Simulation summary

Compound & Case & Theory & Remark & Result \\
\hline
6-layer stack of BN in Ab Bc Ca Bc Ab Bc stacking & atomic planes listed from the bottom, A/B/C for anions and a/b/c for cations & rev-vdW-DF2 & not checked against measurements & a (fixed at the monolayer value) 2.509 angstrom; electrostatic potential offset between vacuum plateaus (top minus bottom) 133.1 mV; 2D electric polarization along the upward surface normal 1.178 pC/m \\
antiparallel MgBr$_2$ (top)/ZrSe$_2$ (bottom) bilayer during a lateral shift from AbC AcB to AbC BaC stacking & stacking order: bottom → top, anions: uppercase, in-plane lattices: strained to match & optB86b-vdW & not checked against measurements & lattice constant a 3.786 angstrom; electrostatic potential step change (top − bottom, in vacuum) -56.0 mV; magnitude of ΔP_2D/2 on switching (out-of-plane dipole per unit area) 0.248 pC/m \\
bilayer of GaSe-type Ga2SSe (S-Ga-Ga-Se from the bottom) on HfS2 sliding from AbC AccA to AbC BaaB stacking & stacking order: bottom → top, anions: uppercase, in-plane lattices: strained to match & optB86b-vdW & not checked against measurements & lattice constant a 3.648 angstrom; electrostatic potential step change (top − bottom, in vacuum) -49.2 mV; magnitude of ΔP_2D/2 on switching (out-of-plane dipole per unit area) 0.218 pC/m \\
In$_2$S$_3$ bilayer (α-In$_2$Se$_3$ type) with the upper layer fourfold side down on the lower layer fourfold side up, sliding from AcBbA BcCaB to AcBbA CaAbC & biaxial strain ε = -4%, site order: bottom to top, uppercase = anion & rev-vdW-DF2 & not checked against measurements; a layer's own planes slip at some shifts, so it may keep its form only by symmetry & in-plane lattice constant held at that of the equally strained single layer 3.735 angstrom; electrostatic potential step change (top − bottom, in vacuum) 10.6 mV; magnitude of ΔP_2D/2 on switching (out-of-plane dipole per unit area) 0.047 pC/m; peak shear stress between the layers 294 MPa \\
parallel bilayer of GaSe-type AlS sliding from AbbA BccB to AbbA CaaC stacking & atomic planes listed from the bottom, A/B/C for anions and a/b/c for cations & rev-vdW-DF2 & not checked against measurements & a (fixed at the monolayer value) 3.566 angstrom; electrostatic potential step change (top − bottom, in vacuum) -18.3 mV; magnitude of ΔP_2D/2 on switching (out-of-plane dipole per unit area) 0.081 pC/m; peak shear stress between the layers 275 MPa; 2D elastic stiffness constant C$_{11}$ of the monolayer 87.2 N/m; 2D elastic stiffness constant C$_{12}$ of the monolayer 21.2 N/m \\
bilayer of GaSe-type GaInSe2 (Se-Ga-In-Se from the bottom) on SnSe2 sliding from AbC AbbA to AbC BccB stacking & stacking order: bottom → top, anions: uppercase, in-plane lattices: strained to match & optB86b-vdW & not checked against measurements & lattice constant a 3.862 angstrom; electrostatic potential step change (top − bottom, in vacuum) 12.8 mV; magnitude of ΔP_2D/2 on switching (out-of-plane dipole per unit area) 0.057 pC/m \\
interlayer sliding transition AbC AbC → AbC BcA in parallel bilayer MgCl$_2$ & atomic planes listed from the bottom, A/B/C for anions and a/b/c for cations & LDA & not checked against measurements & a (fixed at the monolayer value) 3.560 angstrom; ΔE$_{slide}$ out of AbC AbC stacking 8.82 meV per unit cell; areal sliding energy barrier out of AbC AbC stacking 0.803 meV/Å²; energy barrier for sliding out of AbC BcA stacking 8.74 meV per unit cell; maximum lateral shear stress between the layers, starting from AbC AbC stacking 204 MPa \\
bilayer of GaSe-type Ga2SSe (S-Ga-Ga-Se from the bottom) on H-MoTe2 sliding from AbA BccB to AbA CaaC stacking & stacking order: bottom → top, anions: uppercase, in-plane lattices: strained to match & LDA & not checked against measurements & lattice constant a 3.539 angstrom; electrostatic potential step change (top − bottom, in vacuum) 88.9 mV; magnitude of ΔP_2D/2 on switching (out-of-plane dipole per unit area) 0.394 pC/m; sliding barrier (out of AbA BccB stacking) 26.89 meV per unit cell; sliding barrier per area (out of AbA BccB stacking) 2.479 meV/Å²; sliding barrier (out of AbA CaaC stacking) 9.89 meV per unit cell \\
6L WSe$_2$ stacked AbA CaC AbA CaC AbA BcB & atomic planes listed from the bottom, A/B/C for anions and a/b/c for cations & LDA & not checked against measurements & a (fixed at the monolayer value) 3.252 angstrom; electrostatic potential offset between vacuum plateaus (top minus bottom) -65.9 mV; 2D electric polarization along the upward surface normal -0.583 pC/m \\
parallel-aligned 2L GaS under interlayer sliding from AbbA-BccB to AbbA-CaaC stacking & 8 GPa out-of-plane compression, bottom-to-top site notation, anions capitalized & LDA & not checked against measurements & a (fixed at the monolayer value) 3.532 angstrom; electrostatic potential step change (top − bottom, in vacuum) 121.7 mV; magnitude of ΔP_2D/2 on switching (out-of-plane dipole per unit area) 0.539 pC/m; barrier height along the sliding path 76.33 meV per unit cell; barrier height per unit area along the sliding path 7.065 meV/Å²; peak shear stress between the layers 1730 MPa \\
6-layer MoS$_2$ stacked AbA BcB CaC BcB CaC AbA from bottom to top & atomic planes listed from the bottom, A/B/C for anions and a/b/c for cations & LDA & not checked against measurements & a (fixed at the monolayer value) 3.120 angstrom; electrostatic potential offset between vacuum plateaus (top minus bottom) -251.8 mV; 2D electric polarization along the upward surface normal -2.229 pC/m \\
bilayer of CdI$_2$-prototype ZnCl$_2$ with antiparallel layers sliding from the AbC AcB to the AbC BaC stacking & atomic planes listed from the bottom, A/B/C for anions and a/b/c for cations & LDA & not checked against measurements & a (fixed at the monolayer value) 3.465 angstrom; electrostatic potential step change (top − bottom, in vacuum) -3.1 mV; magnitude of ΔP_2D/2 on switching (out-of-plane dipole per unit area) 0.014 pC/m; barrier height along the sliding path 8.45 meV per unit cell; barrier height per unit area along the sliding path 0.812 meV/Å²; peak shear stress between the layers 206 MPa \\